Simulation summary

| Crystal | Symmetry | Case | Method | Remark | Calculated E_g [eV] |
|---|---|---|---|---|---|
| La4PS7 | P-4m2 | - | HISS | - | 0.00 |
| MnRuBr6 | #12 | -2.4% biaxial strain in the (010) plane | PBEsol+DMFT | - | 0.24 |
| LaFCl2 | #160 | +1.5% uniaxial strain along [1-100], other dimensions held | r2SCAN+D3(BJ) | doubtful: two programs disagree under rev-vdW-DF2 | 4.68 |
| cubic perovskite PbMoO3 | #221 | - | PBEsol | - | 0.00 |